At the r²SCAN level, HfSiS (P4/nmm) shows an enthalpy of formation of -1.3 eV/atom.